Simulation summary

* In$_{3}$GaN$_{4}$ (Pm, monoclinic), shear strain of +4.5% between the [001] and [010] directions: PBEsol calculated E$_{gap}$ 0.0 eV
* In$_{3}$P$_{2}$As (I$\bar{4}$m2, tetragonal), under biaxial strain of +0.8% in the (100) plane: HSE06 calculated E$_{gap}$ 0.9 eV
* Mg2MnSe3 (C2/m), +2% biaxial strain in the (100) plane: LDA calculated E$_{gap}$ 0.7 eV
* AgCuAl$_{3}$ (Cm, monoclinic), under uniaxial strain of +2.4% in the [100] direction: PBEsol calculated E$_{gap}$ 0.0 eV
* SrCd$_{2}$As$_{2}$ (P$\bar{3}$m1, trigonal): r2SCAN+D3(BJ) calculated E$_{gap}$ 0.8 eV
* BaHfO$_{2}$Cl$_{2}$ (P4mm, tetragonal): MS2 calculated E$_{gap}$ 2.2 eV
* cubic BaTiO$_{3}$ (Pm$\bar{3}$m, cubic), +3% axial strain along [111] at fixed cross-section: GW (G₀W₀@PBE) calculated E$_{gap}$ 2.9 eV [measured: unstrained BaTiO3 (Pm-3m): band gap 3.41 eV (thermal gap from high-temperature equilibrium conductivity (above 600 C), conductivity minimum vs PO2)]
* wurtzite GaN (P6$_{3}$mc, hexagonal), under biaxial strain of -1.5% in the (0001) plane: PBE0@PBE calculated E$_{gap}$ 3.7 eV [measured: unstrained GaN (hexagonal, P63mc): band gap 3.4 eV]
* Pb$_{2}$SnTiO$_{6}$ (R3m, rhombohedral): GW (G₀W₀@PBE) calculated E$_{gap}$ 3.6 eV
* wurtzite SiGe (P6$_{3}$mc, hexagonal), under 2 GPa pressure: r2SCAN calculated E$_{gap}$ 0.6 eV [measured: Si0.5Ge0.5 (alloy, amorphous): optical gap 1.43 eV (film, hydrogenated a-Si,Ge:H, about 50 at.% Ge, magnetron sputtered, Tauc plot)]
* Ca$_{2}$MnFeSi$_{2}$ (P$\bar{4}$m2, tetragonal), shear strain of +6.75% between the [001] and [100] directions: PBEsol calculated E$_{gap}$ 0.0 eV
* YLuO$_{3}$ (P3m1, trigonal), under biaxial strain of -3% in the (0001) plane: SCAN calculated E$_{gap}$ 4.8 eV
* cubic CsPbF3 (Pm-3m), +0.75% uniaxial strain along [001]: HSE06 calculated E$_{gap}$ 3.7 eV
* WTi2VO8 (C222), +3.6% uniaxial strain along [010]: PBE calculated E$_{gap}$ 0.0 eV
* CdMn$_{4}$S$_{5}$ (R$\bar{3}$m, rhombohedral), under biaxial strain of +1.5% in the (0001) plane: PBEsol calculated E$_{gap}$ 0.0 eV
* cubic CsPbBr$_{3}$ (Pm$\bar{3}$m, cubic), shear strain of +5.4% between the [110] and [001] directions: PBE calculated E$_{gap}$ 1.6 eV